formula; case; method; remark; result
a free-standing (111) film of 6 cation layers cut from polar orthorhombic (Pca21) HfO2; polar axis c, bare; r²SCAN+rVV10; not checked against measurements; "cation interlayer distance d_1,2, counted from the positive polar face 2.944 Å; cation interlayer distance d_2,3, counted from the positive polar face 2.958 Å; cation interlayer distance d_3,4, counted from the positive polar face 2.959 Å; cation interlayer distance d_4,5, counted from the positive polar face 2.957 Å; cation interlayer distance d_5,6, counted from the positive polar face 2.943 Å"
free-standing (100) slab of monoclinic (P21/c) Hf0.5Zr0.5O2 with 6 cation layers; alternating Hf and Zr planes, 3 H2O adsorbed per 27 Å² cell on each surface; r²SCAN+rVV10; not checked against measurements; "cation sublattice layer spacing L1–L2 (L1 at the surface, both faces averaged) 2.248 Å; cation sublattice layer spacing L2–L3 (L1 at the surface, both faces averaged) 2.789 Å; cation sublattice layer spacing L3–L4 (L1 at the surface, both faces averaged) 2.251 Å"
a free-standing (-111) film of 8 cation layers cut from monoclinic (P21/c) ZrO2; with 4 H2O taken up on each face per 44 Å² cell; r²SCAN+rVV10; "not checked against measurements; some molecules are loosely bound and turn easily; sensitive to the arrangement of H"; "out-of-plane distance between metal-ion layers 1 and 2, numbered from the termination with the higher vacuum level 3.154 Å; out-of-plane distance between metal-ion layers 2 and 3, numbered from the termination with the higher vacuum level 3.163 Å; out-of-plane distance between metal-ion layers 3 and 4, numbered from the termination with the higher vacuum level 3.165 Å; out-of-plane distance between metal-ion layers 4 and 5, numbered from the termination with the higher vacuum level 3.167 Å; out-of-plane distance between metal-ion layers 5 and 6, numbered from the termination with the higher vacuum level 3.167 Å; out-of-plane distance between metal-ion layers 6 and 7, numbered from the termination with the higher vacuum level 3.168 Å"
free-standing α-PbO2-type (Pbcn) TiO2(100) slab with 4 cation layers; indexing cell: 4.5 × 5.5 × 4.9 Å, adsorbates: none; r²SCAN+rVV10; not checked against measurements; "cation sublattice layer spacing L1–L2 (L1 at the surface, both faces averaged) 2.236 Å; cation sublattice layer spacing L2–L3 (L1 at the surface, both faces averaged) 2.247 Å"
free-standing α-PbO2-type (Pbcn) GeO2(100) slab with 8 cation layers; indexing cell: 4.3 × 5.3 × 4.8 Å, adsorbates: none; r²SCAN+rVV10; not checked against measurements; "cation sublattice layer spacing L1–L2 (L1 at the surface, both faces averaged) 2.116 Å; cation sublattice layer spacing L2–L3 (L1 at the surface, both faces averaged) 2.148 Å; cation sublattice layer spacing L3–L4 (L1 at the surface, both faces averaged) 2.155 Å; cation sublattice layer spacing L4–L5 (L1 at the surface, both faces averaged) 2.152 Å"